Computed values

Ba2ZnGa3Ge4 in P-4m2, no. 115; r2SCAN; C11: 87.2 GPa; C12: 57.6 GPa; C13: 30.5 GPa; C33: 104 GPa; C44: 43.3 GPa; C66: 30.1 GPa
C2H9N4NaO3S in P-1; r2SCAN+rVV10; C11: 29.5 GPa; C12: 13.0 GPa; C13: 14.1 GPa; C22: 36.3 GPa; C23: 20.2 GPa; C33: 48.8 GPa
Co2Ti3Sb(PO4)6 in P1, no. 1; r2SCAN+U; C24: -3.3 GPa; C25: -5.6 GPa; C26: -14.2 GPa; C34: -15.8 GPa; C35: -21.9 GPa; C36: -10.4 GPa
LaScMoO6 in P312, no. 149; r2SCAN; C11: 251 GPa; C12: 132 GPa; C13: 91.9 GPa; C33: 154 GPa; C44: 49.5 GPa; C15: -19.1 GPa
LaCoRhGe2 in I-4m2, no. 119; r2SCAN; C11: 195 GPa; C12: 68.4 GPa; C13: 82.5 GPa; C33: 154 GPa; C44: 68.9 GPa; C66: 47.2 GPa
C5H12Br3Cu2N in P-1; r2SCAN+rVV10; C45: 0.6 GPa; C46: 0.2 GPa; C56: -1.7 GPa
Hf3Ni4Ge2Si2 in Immm, no. 71; r2SCAN; C44: 109 GPa; C55: 98.2 GPa; C66: 135 GPa
NaFe(SeO4)2 in C2/m, no. 12; r2SCAN+U; C46: -8.0 GPa
La3Au2Zn9 in Immm; r2SCAN; C11: 132 GPa; C12: 63.7 GPa; C13: 46.0 GPa; C22: 104 GPa; C23: 64.1 GPa; C33: 128 GPa
InGa2Sn4 in Cmmm, no. 65; r2SCAN; C44: 8.9 GPa; C55: 6.7 GPa; C66: 8.7 GPa
C12H14FeN4O6 in P-1, no. 2; r2SCAN+rVV10; C11: 40.0 GPa; C12: 15.4 GPa; C13: 19.3 GPa; C22: 20.5 GPa; C23: 12.7 GPa; C33: 42.0 GPa
RbCuFe(PO4)2 in P21/c; r2SCAN+U; C44: 58.5 GPa; C55: 38.0 GPa; C66: 47.1 GPa; C15: 0.5 GPa; C25: -1.1 GPa; C35: -8.0 GPa